Simulation summary

## CsCu2P (space group I41/amd, no. 141), under 2 GPa pressure
AK13 results
electron effective mass m*: 0.51 m_e

## NiAs-type BaO (space group P63/mmc, no. 194), under 16 GPa pressure
TASK results
electron effective mass m*: 0.45 m_e
lab value: BaO (phase not stated) at ambient pressure: electron mass 0.86 m_e (500 to 700 K, polaron, Hall mobility)

## Li8SnPbO8 (space group Amm2, no. 38), same cell size and shape as Li8SnGeO8
mBJ results
electron effective mass m*: 0.82 m_e

## Na3TeF (space group Pm-3m), +1% biaxial strain in the (001) plane
r2SCAN results
electron effective mass m*: 0.26 m_e

## C10H10Br2N2Pd (space group C2/m, no. 12)
rVV10 results
remark: doubtful
electron effective mass m*: 1.32 m_e

## Ca4Cd2As2BiSb (space group Cm, no. 8)
PBEsol results
electron effective mass m*: 0.09 m_e

## NaScAg2Cl6 (space group R3), at 1.5 GPa
r2SCAN results
remark: doubtful
electron effective mass m*: 2.95 m_e

## C3H3BrN2O3 (space group P21/m, no. 11)
LDA results
electron effective mass m*: 4.56 m_e

## Mn2P2O7 (space group P21/c, no. 14)
PBEsol results
remark: doubtful
electron effective mass m*: 2.89 m_e

## Pb2AlBiO6 (space group I4/m, no. 87)
MS2 results
electron effective mass m*: 0.71 m_e

## YSc2In2N5 (space group R3m, no. 160), [0001] axis strained uniaxially by +0.75%
r2SCAN results
electron effective mass m*: 0.58 m_e

## Cs2CuAuCl2Br4 (space group I4/mmm, no. 139), [100] axis strained uniaxially by -3%
TASK results
electron effective mass m*: 0.34 m_e